Calculated properties

crystal	functional	remark	E_ads relative to the isolated atom, incorporated or surface-restructured configuration [eV]
a single Hf adatom on Au(111)	r2SCAN+rVV10	this method missed its lab check on metal adatoms; one such structure, met by chance	-6.896